Simulation summary

We ran r2SCAN meta-GGA on Ca2IrCu3Ga4 in P-4m2 and found that its calculated Eg (with SOC) is 0.00 eV.

We ran r2SCAN meta-GGA on Au4GaSnSb2 in I4/mmm and found that its calculated Eg (with SOC) is 0.00 eV.

When Au₃LaCa in Cmcm is calculated with r2SCAN meta-GGA, the calculated Eg (with SOC) is 0.00 eV.

We ran HSE06 hybrid DFT on TaTeS in P2₁/m and found that its calculated Eg (with SOC) is 0.00 eV.